Q: What does r²SCAN+rVV10 give for C<sub>16</sub>H<sub>11</sub>CdIN<sub>2</sub>O (No. 2)?
A: The hole effective mass along a direction 16° from [1−11] is 3.0 m0, the hole effective mass along a direction 23° from [1−1−1] is 10 m0 and the hole effective mass along a direction 19° from [110] is 13 m0.

Task: estimate the DFT-r2SCAN result for gadolinium disilicate (No. 14).
Answer: effective hole mass along a direction 21° from the a axis 2.9 m0, hole effective mass along a direction 15° from [101] 3.2 m0 and m*<sub>h</sub>,b 3.9 m0

Task: estimate the DFT-r2SCAN result for RbVO<sub>2</sub>(IO<sub>3</sub>)<sub>2</sub> (No. 2).
Answer: formation enthalpy -1.22 eV atom⁻¹

Q: What does DFT-r2SCAN give for SrPd<sub>3</sub>B (No. 107)?
A: The principal EFG component V<sub>zz</sub> at the Sr site is -1.78 ×10²¹ V/m², the η of the EFG at Sr is 0.00, the magnitude of C<sub>Q</sub>(Sr) is 13.1 MHz, the highest Sr NQR frequency is 2.18 MHz, the principal EFG component V<sub>zz</sub> at the B site is -0.64 ×10²¹ V/m² and the η of the EFG at B is 0.00.

Q: What does r²SCAN+rVV10 give for RbCu<sub>3</sub>Se<sub>2</sub> (No. 164)?
A: The mean atoms-in-molecules (AIM) charge on Rb is 0.82 e, the mean atoms-in-molecules (AIM) charge on Cu is 0.23 e and the mean atoms-in-molecules (AIM) charge on Se is -0.76 e.

Q: What does r²SCAN+U give for Rb<sub>2</sub>ZnMnF<sub>6</sub> (No. 225)?
A: The energy separation to the next valence band of the same spin is 0.31 eV.

Q: What does DFT-r2SCAN give for DyAuGe (No. 186)?
A: The NN Au–Ge separation is 2.62 angstrom and the NN Dy–Ge separation is 2.97 angstrom.

Q: What does DFT-r2SCAN give for ScGa (No. 63) (remark: metallic, and in good metals electrons carry most of the heat)?
A: The electronic part of the thermal conductivity at 300 K derived from the electrical resistivity via the W–F law is 21 W/(m·K), the B/G ratio is 1.60, the longitudinal acoustic velocity is 5.64 km s⁻¹, the transverse wave speed c<sub>T</sub> is 3.30 km s⁻¹, the Debye-averaged speed of sound is 3.66 km s⁻¹, the T<sub>D</sub> is 402 K and the minimal lattice thermal conductivity (k<sub>min</sub>) is 0.93 W/(m·K).

Task: estimate the r²SCAN+rVV10 result for C<sub>16</sub>H<sub>14</sub>N<sub>2</sub>O<sub>4</sub>Pb (No. 15).
Answer: energy above hull (E<sub>hull</sub>) 151 meV atom⁻¹, cohesive energy 5.15 eV atom⁻¹, crystal density 2.27 g/cm³ and formation energy with SOC -0.271 eV atom⁻¹

Q: What does DFT-r2SCAN give for HfZrAl6 (I4mm)?
A: The Re(ε) at 633 nm is 1.7 and the dielectric loss factor ε″ at 633 nm wavelength is 32.

Task: estimate the r²SCAN+rVV10 result for Rb2PbMgCl6 (Fm-3m).
Answer: electron effective mass m* 0.50 m0

Q: What does r²SCAN+rVV10 shifted to the HSE06 gap give for Tl<sub>3</sub>Tb<sub>2</sub>SbSe<sub>6</sub> (No. 12) (remark: 4f levels left out)?
A: The computed blueshift of the absorption onset from the bandgap is 0.77 eV, the photon energy at which the direct absorption coefficient reaches 10 μm⁻¹ is 2.12 eV, the optical absorption coefficient for vertical transitions at a wavelength of 589 nm is 9.5 per μm and the η<sub>max</sub> of an ideal 0.5 μm thick solar cell (direct transitions only) is 13.3 %.